First-principles data

With r2SCAN+rVV10 and r2SCAN, we obtain for Cu2GaAlTe4 (I-42m) an elastic constant C11 of 81.4 GPa, an elastic constant C12 of 47.8 GPa, an elastic constant C13 of 47.1 GPa, an elastic constant C33 of 82.7 GPa, an elastic constant C44 of 36.9 GPa and an elastic constant C66 of 37.3 GPa.

Calculations on trigonal LaSiBO5 (P3_1) with r2SCAN yield an elastic constant C11 of 225 GPa, an elastic constant C12 of 78.9 GPa, an elastic constant C13 of 123 GPa, an elastic constant C33 of 275 GPa, an elastic constant C44 of 70.1 GPa and an elastic constant C14 of -3.9 GPa.

With r2SCAN, we obtain for monoclinic AlPO4 (aluminum phosphate) (P2_1) an elastic constant C44 of 18.3 GPa, an elastic constant C55 of 24.6 GPa, an elastic constant C66 of 24.4 GPa, an elastic constant C15 of 9.2 GPa, an elastic constant C25 of 18.2 GPa and an elastic constant C35 of -5.1 GPa.

With r2SCAN+U and HSE06, we obtain for monoclinic BaMn2O9P2 (C2) an elastic constant C44 of 28.4 GPa, an elastic constant C55 of 40.1 GPa, an elastic constant C66 of 46.5 GPa, an elastic constant C15 of -12.1 GPa, an elastic constant C25 of 5.1 GPa and an elastic constant C35 of -10.1 GPa.

Calculations on β-NaFeO2-type cadmium germanium nitride with r2SCAN yield an elastic constant C44 of 76.7 GPa, an elastic constant C55 of 57.8 GPa and an elastic constant C66 of 83.8 GPa.

Calculations on orthorhombic Al4BaO7 (Pmn2_1) with r2SCAN yield an elastic constant C44 of 38.0 GPa, an elastic constant C55 of 42.8 GPa and an elastic constant C66 of 30.4 GPa.

With r2SCAN, we obtain for tetragonal Zn2GeSiP4 (I-4) an elastic constant C11 of 142 GPa, an elastic constant C12 of 59.9 GPa, an elastic constant C13 of 63.9 GPa, an elastic constant C33 of 141 GPa, an elastic constant C44 of 74.0 GPa and an elastic constant C66 of 72.3 GPa.

Calculations on trigonal AlInMgF6 (P312) with r2SCAN yield an elastic constant C11 of 90.9 GPa, an elastic constant C12 of 44.0 GPa, an elastic constant C13 of 25.4 GPa, an elastic constant C33 of 52.3 GPa, an elastic constant C44 of 10.2 GPa and an elastic constant C15 of 3.6 GPa.

With r2SCAN, we obtain for Li4TaNb3O12 (R3) an elastic constant C11 of 214 GPa, an elastic constant C12 of 61.5 GPa, an elastic constant C13 of 72.8 GPa, an elastic constant C33 of 252 GPa, an elastic constant C44 of 65.9 GPa and an elastic constant C14 of -8.4 GPa.

With r2SCAN+U and HSE06, we obtain for monoclinic NbCrCaSrO6 (Pc) an elastic constant C11 of 303 GPa, an elastic constant C12 of 125 GPa, an elastic constant C13 of 115 GPa, an elastic constant C22 of 299 GPa, an elastic constant C23 of 102 GPa and an elastic constant C33 of 324 GPa.

With r2SCAN+rVV10 and r2SCAN, we obtain for orthorhombic AlLa3Se6 (Cmc2_1) an elastic constant C11 of 94.3 GPa, an elastic constant C12 of 35.6 GPa, an elastic constant C13 of 39.5 GPa, an elastic constant C22 of 82.0 GPa, an elastic constant C23 of 31.7 GPa and an elastic constant C33 of 96.8 GPa.

Calculations on hexagonal PbRbIO6 (P6_322) with r2SCAN yield an elastic constant C11 of 128 GPa, an elastic constant C12 of 79.1 GPa, an elastic constant C13 of 17.8 GPa, an elastic constant C33 of 38.8 GPa and an elastic constant C44 of 13.1 GPa.

With r2SCAN+U and HSE06, we obtain for orthorhombic CrBaF5 (P2_12_12_1) an elastic constant C11 of 55.7 GPa, an elastic constant C12 of 37.5 GPa, an elastic constant C13 of 29.7 GPa, an elastic constant C22 of 79.4 GPa, an elastic constant C23 of 37.6 GPa and an elastic constant C33 of 125 GPa.

With r2SCAN, we obtain for chalcopyrite BeSiP2 an elastic constant C11 of 175 GPa, an elastic constant C12 of 59.9 GPa, an elastic constant C13 of 62.2 GPa, an elastic constant C33 of 180 GPa, an elastic constant C44 of 92.6 GPa and an elastic constant C66 of 91.2 GPa.

Calculations on orthorhombic CuCNH2S2 (P2_12_12_1) with r2SCAN yield an elastic constant C44 of 12.5 GPa, an elastic constant C55 of 18.8 GPa and an elastic constant C66 of 22.2 GPa.

Calculations on monoclinic CrBaTeO6 (C2) with r2SCAN and HSE06 yield an elastic constant C46 of -22.2 GPa.

Calculations on CuMnGaS3 (Cm) with r2SCAN and HSE06 yield an elastic constant C11 of 127 GPa, an elastic constant C12 of 43.8 GPa, an elastic constant C13 of 59.5 GPa, an elastic constant C22 of 117 GPa, an elastic constant C23 of 57.1 GPa and an elastic constant C33 of 114 GPa.

With r2SCAN and HSE06, we obtain for monoclinic Cu2VO7As (Cm) an elastic constant C46 of 19.5 GPa.

Calculations on orthorhombic GaCu2YSr2O7 (Ima2) with r2SCAN and HSE06 yield an elastic constant C11 of 186 GPa, an elastic constant C12 of 75.0 GPa, an elastic constant C13 of 69.3 GPa, an elastic constant C22 of 239 GPa, an elastic constant C23 of 87.3 GPa and an elastic constant C33 of 265 GPa.

Calculations on tetragonal BiSr4PO (I4mm) with r2SCAN+rVV10 and r2SCAN yield an elastic constant C11 of 93.4 GPa, an elastic constant C12 of 27.4 GPa, an elastic constant C13 of 23.5 GPa, an elastic constant C33 of 79.9 GPa, an elastic constant C44 of 27.7 GPa and an elastic constant C66 of 34.1 GPa.

With r2SCAN+rVV10 and r2SCAN, we obtain for Cd2TeS (P3m1) an elastic constant C11 of 69.7 GPa, an elastic constant C12 of 41.8 GPa, an elastic constant C13 of 36.2 GPa, an elastic constant C33 of 82.2 GPa, an elastic constant C44 of 11.1 GPa and an elastic constant C14 of -2.0 GPa.

Calculations on monoclinic Tl2MoO4 (thallium molybdate) (C2) with r2SCAN yield an elastic constant C11 of 36.9 GPa, an elastic constant C12 of 18.7 GPa, an elastic constant C13 of 14.2 GPa, an elastic constant C22 of 37.4 GPa, an elastic constant C23 of 12.2 GPa and an elastic constant C33 of 40.7 GPa.

With r2SCAN, we obtain for KLaSi(CN2)4 (P21212) an elastic constant C11 of 51.3 GPa, an elastic constant C12 of 66.0 GPa, an elastic constant C13 of 17.6 GPa, an elastic constant C22 of 135 GPa, an elastic constant C23 of 33.6 GPa and an elastic constant C33 of 77.9 GPa.

Calculations on β-SeO2 (Pmc21) with r2SCAN+rVV10 and r2SCAN yield an elastic constant C11 of 148 GPa, an elastic constant C12 of 13.8 GPa, an elastic constant C13 of 8.0 GPa, an elastic constant C22 of 53.1 GPa, an elastic constant C23 of 22.4 GPa and an elastic constant C33 of 30.3 GPa.